DFT results

| Compound | Space group | Theory | Energy of formation [eV per atom] | experiment |
|---|---|---|---|---|
| hexagonal potassium peroxide | P63/mmc | r2SCAN+rVV10 | -1.2 | K2O2 (Cmce): formation enthalpy -494.1 kJ/mol (298.15 K) |